First-principles data

[harmonic transition-state theory on r²SCAN+rVV10//rev-vdW-DF2] MoO(NH3)Cl3* rearrangement to MoO(HCl)(NH2)Cl2* over Mo/N-terminated β-Mo2N(001) (remark: the same calculation in rev-vdW-DF2 missed its lab check on barriers): base-10 logarithm of the forward reaction rate constant in s⁻¹ at 200 °C = -1.4, base-10 logarithm of the forward reaction rate constant in s⁻¹ at 300 °C = 0.9, base-10 logarithm of the forward reaction rate constant in s⁻¹ at 400 °C = 2.6, base-10 logarithm of the reverse reaction rate constant in s⁻¹ at 300 °C = 9.9
[DFT (r2SCAN)] α-quartz SiO2 (P3_221), complex formed by interstitial copper and substitutional carbon on the silicon site, in its lowest form at each charge (remark: the supercell may bias an open shell's anisotropy; not checked against measurements): lowest principal elastic dipole moment at charge +2 and EF = Ev (positive sign: defect expands the lattice) = -8.5 eV, elastic dipole tensor, middle principal component, q = +2, EF at VBM, positive if the defect expands the lattice = -5.4 eV, P_max(q = +2, EF = E_VBM), largest eigenvalue of the elastic dipole tensor (positive = expansion) = 6.3 eV
[PBEsol ΔSCF on r²SCAN+rVV10 geometries] amorphous InGaZnO4 with 6.9 OH groups/nm², surface Ga atom (bonded to 3 O, and to O of the adsorbate; 1.3 Å below the adsorbate-free surface's top heavy atom) beside intact adsorbed CO2, coverage 0.86 per nm² (remark: its lab check passed, but had no case like this; one small patch, and a learned potential made the glass; the surface is metastable, as it has a lower form; at best metastable, as a reacted form is lower; a bond of the surface opens): ΔEB(Ga 2p3/2) relative to the substrate line = 0.72 eV
[r²SCAN+rVV10] Si-substituted wurtzite Al0.67Sc0.33N (cation-site fraction 6.25%) with compensating cation vacancies (cation-site fraction 2.08%), stress-free, one quasi-random Al28Sc16Si3N48 cell, uniform polarization reversal through the layered hexagonal structure: volume per cation site at the transition state = 21.75 Å³, c/a at the transition state = 1.280, calculated band gap (at the transition state) = 1.88 eV
[DFT (r2SCAN)] V_Ge near the fully strained Si0.75Ge0.25/Si(001) heterointerface, 3.4 Å into the Si0.75Ge0.25 from interface 1, at a site bonded to 2 Ge + 2 Si (remark: one site in one model; one charge is only metastable; the same calculation in HSE06 missed its lab check): (+2/+1) charge transition level above the VBM of Si0.75Ge0.25 = -0.24 eV
[r²SCAN+rVV10] (11-20)-oriented 180° domain wall in Al0.833Yb0.167N with the wurtzite structure, the armchair inversion boundary, one random arrangement of 240 sites: lattice parameter a of a single domain = 3.213 Å, single-domain lattice constant c = 5.053 Å
[r²SCAN+rVV10] wurtzite Al0.67Sc0.33N alloyed with Ga at 8.33% of the cation sites, (0001) film at -3% biaxial strain, one quasi-random Al28Sc16Ga4N48 cell, single domain (remark: not checked against measurements): C11 = 335 GPa, C12 = 170 GPa, C13 = 139 GPa, C33 = 296 GPa, C44 = 76 GPa
[r²SCAN+rVV10//rev-vdW-DF2] *CH3OH → *CH3 + *OH on the Si-terminated (112) facet of tetragonal-phase WSi2 (remark: not checked against measurements): reaction energy E_rxn, non-interacting separate adsorbates = -2.47 eV
[hybrid DFT (HSE06)] β-Si3N4, interstitial manganese (remark: a lower state may be missing; this method missed its lab check): upper limit of the stable charge-state range = 2 e
[LAK + Boltzmann transport with a constant mean free path] filled skutterudite LaOs4As12, r2SCAN structure (remark: the same calculation in r2SCAN missed its lab check): apparent charge-carrier density from the modulus of the mean Hall constant at 295 K = 0.342 ×10²² cm⁻³, Hall mobility at 295 K normalized to a 1 nm mean free path = 5.56 cm² V⁻¹ s⁻¹
[rev-vdW-DF2] CpH adsorbed on bare Ir(111), coverage 0.98 per nm², intact: shortest bond from adsorbate C to surface Ir = 2.14 Å
[transition-state theory on rev-vdW-DF2//r²SCAN+rVV10] clean Ru(0001), reaction HfCp(NMe2)3 → C11H22HfN3* + H* (by C-H scission; HfCp(NMe2)3 = (cyclopentadienyl)tris(dimethylamido)hafnium) at a full inhibitor layer of C6H6 (bound by C6H6 → C6H6*; 2.5 per nm²), less one molecule per cell,, 1.57 nm² cell, gas at 10 Pa (remark: not checked against measurements; an unconfirmed saddle; the inhibitors move aside, over an unknown barrier; with estimated vibrations): activation energy of the reaction from the adsorbed state, from the local Arrhenius slope at 250 °C = 0.77 eV, decadic logarithm of the rate coefficient in s⁻¹ for reaction out of the adsorbed state at 250 °C = 5.7, log10(k_−1/s⁻¹) for the reverse step at 250 °C = 5.7, log10 γ (γ = reaction probability per collision) at 250 °C = -4.2
[a collision-limit estimate on r²SCAN-D4//PBE0-D3(BJ)] gas-phase reaction In(OAc) → In + OAc (remark: not checked against measurements; spin-orbit coupling is treated only roughly): common logarithm of an upper bound on the high-pressure-limit rate constant in s⁻¹ at 200 °C = -27.7, common logarithm of an upper bound on the high-pressure-limit rate constant in s⁻¹ at 300 °C = -20.0, common logarithm of an upper bound on the high-pressure-limit rate constant in s⁻¹ at 400 °C = -14.6
[r²SCAN on r²SCAN+rVV10 geometries] (-111)-oriented monoclinic HfO2 after surface hydroxylation (2.3 × 10¹⁴ terminal and 2.3 × 10¹⁴ bridging OH groups/cm²), surface O atom (bonded to 2 Hf, and to Hf of the adsorbate; 0.6 Å below the adsorbate-free surface's top heavy atom) beside the adsorbed product of the step O-H* + O-Hf(MeCp)2(OMe)* → (O)2Hf(MeCp)2* + MeOH (earlier: Hf(MeCp)2Me(OMe) binds at O-H and loses Me as CH4), coverage 0.76 per nm² (remark: the product may have lower forms): net Bader charge of the oxygen atom in the ground state = -1.31 e, Bader charge of O with the core hole (hole charge included) = -0.80 e
[transition-state theory on optB88-vdW//r²SCAN+rVV10] clean W(110), tris(dimethylamino)silane adsorbed on a full inhibitor layer of butanethiol (bound by BuSH → C4H9* + S* + ½ H2; 2.7 per nm²), 1.48 nm² cell, gas at 10 Pa (remark: not checked against measurements; with estimated vibrations): lg θeq for molecular adsorption at 250 °C, with no reactions considered = -4.6
[ωB97M-V without VV10//ωB97X-D3(BJ)] gaseous CrS2, name: chromium disulfide (remark: spin-contaminated): permanent electric dipole moment = 3.53 D